Calculated properties

## mercury titanate (HgTiO₃) (No. 148)
DFT-PBEsol results
maximum zone-centre vibrational frequency of the computational cell: 645.9 cm-1

## strontium orthoplumbate (Sr₂PbO₄) (No. 55)
MACE-MPA-0 (machine-learned potential) results
maximum zone-centre vibrational frequency of the computational cell: 508.8 cm-1

## SBN50 (BaSrNb₄O₁₂) (No. 10)
hybrid DFT (HSE06) results
maximum zone-centre vibrational frequency of the computational cell: 871.2 cm-1

## AsSeI (P21/m)
MACE-MPA-0+D3(BJ) (machine-learned potential) results
maximum zone-centre vibrational frequency of the computational cell: 251.5 cm-1

## Ba₂Sr₂Ti₂Te₃Se₅ (No. 1)
hybrid DFT (HSE06) results
maximum zone-centre vibrational frequency of the computational cell: 374.7 cm-1

## Cs₂Ag₂ZnHgSe₄ (No. 21)
PET-MAD-S 1.6 (machine-learned potential) results
maximum zone-centre vibrational frequency of the computational cell: 171.2 cm-1

## Sc₂InP (No. 12)
PET-OMat-S (machine-learned potential) results
maximum zone-centre vibrational frequency of the computational cell: 354.6 cm-1

## ZnCdHg₂SeS₂Te (No. 6)
DFT (r2SCAN) results
maximum zone-centre vibrational frequency of the computational cell: 268.6 cm-1
mixing enthalpy with respect to Pm Cd₂Hg₂SeS₂Te and Pm Zn₂Hg₂SeS₂Te: 2.063 meV atom⁻¹

## BiSeCl (Cmc21)
rVV10 results
maximum zone-centre vibrational frequency of the computational cell: 203.7 cm-1

## LiTa₂NbO₈ (No. 5)
MACE-MPA-0 (machine-learned potential) results
maximum zone-centre vibrational frequency of the computational cell: 873.5 cm-1
mixing enthalpy with respect to C2/c LiTa₃O₈ and C2/c LiNb₃O₈: -0.169 meV atom⁻¹

## Sr₂Pb₄Sb₃As (No. 8)
DFT-PBEsol results
maximum zone-centre vibrational frequency of the computational cell: 151.9 cm-1

## Ca₃Al₂GaSi₂NbO₁₄ (No. 5)
DFT (r2SCAN) results
maximum zone-centre vibrational frequency of the computational cell: 998.4 cm-1
mixing enthalpy with respect to P321 Ca₃Al₃Si₂NbO₁₄ and P321 Ca₃Ga₃Si₂NbO₁₄: 0.377 meV atom⁻¹

## NaZrO₃ (No. 12)
DFT (r2SCAN) results
maximum zone-centre vibrational frequency of the computational cell: 951.1 cm-1

## Cu₂Al₂TeSeS₂ (No. 1)
hybrid DFT (HSE06) results
maximum zone-centre vibrational frequency of the computational cell: 423.0 cm-1
mixing enthalpy with respect to C2 Cu₂Al₂SeS₃ and C2 Cu₂Al₂Te₃Se: 24.45 meV atom⁻¹

## bismuthinite (bismuth(III) sulfide)
rVV10 results
maximum zone-centre vibrational frequency of the computational cell: 279.4 cm-1

## NaMgP (No. 129)
DFT-PBEsol results
maximum zone-centre vibrational frequency of the computational cell: 359.3 cm-1

## Ti₄FeCd (No. 123)
SevenNet-0 (machine-learned potential) results
maximum zone-centre vibrational frequency of the computational cell: 255.9 cm-1

## anatase-type zirconium dioxide
DFT-PBEsol results
maximum zone-centre vibrational frequency of the computational cell: 778.2 cm-1

## Re₂FeAl (No. 47)
SevenNet-0 (machine-learned potential) results
maximum zone-centre vibrational frequency of the computational cell: 423.7 cm-1

## CsKNaLiTe₂ (No. 25)
r²SCAN+D3(BJ) results
maximum zone-centre vibrational frequency of the computational cell: 263.5 cm-1
mixing enthalpy with respect to P4mm CsKNa₂Te₂ and P4mm CsKLi₂Te₂: 18.87 meV atom⁻¹

## Sb (C2/m)
rVV10 results
maximum zone-centre vibrational frequency of the computational cell: 147.9 cm-1

## BiSb₃S₄O₄ (No. 38)
MACE-MPA-0 (machine-learned potential) results
maximum zone-centre vibrational frequency of the computational cell: 514.3 cm-1

## Cs2KRbSe2 (P-4m2)
DFT-PBEsol results
maximum zone-centre vibrational frequency of the computational cell: 107.1 cm-1

## AlSnGe2C3N (Pm)
DFT (r2SCAN) results
maximum zone-centre vibrational frequency of the computational cell: 794.9 cm-1
mixing enthalpy with respect to Pm AlSn₃C₃N and Pm AlGe₃C₃N: 53.26 meV atom⁻¹